Calculated properties

V_Si near the interface of SiO2 on the 4H polytype of SiC, (1-100) face (4H-SiC side of interface 1, 1.0 Å deep, C_3O_1 site) was studied in HSE06 (remark: one site in one model; the defect moves or rebonds away from this site), where its net spin moment (charge state +3) equals 1 μB, its shortest distance across the vacancy, C-C (charge state +3) equals 1.33 Å and its largest Hirshfeld spin of one atom, on C (charge state +3) equals 0.60 μB.